Calculated properties

Calculations on SiH3Cl adsorbed on a free monolayer of MoS2 (coverage 0.72 per nm², intact) with r2SCAN+rVV10 yield a shortest nonbonded Si···S distance between adsorbate Si and surface S of 3.52 angstrom, a largest change in Si-Cl bond length on adsorption of 0.004 angstrom and a largest change in Si-H bond length on adsorption of 0.002 angstrom. With r2SCAN+rVV10, we obtain for SiH<sub>2</sub>Cl<sub>2</sub> on a suspended single layer of WS<sub>2</sub> (coverage 0.72 per nm², intact) a shortest nonbonded Si···S distance between adsorbate Si and surface S of 3.67 angstrom, a largest change in Si-Cl bond length on adsorption of 0.002 angstrom and a largest change in Si-H bond length on adsorption of 0.001 angstrom.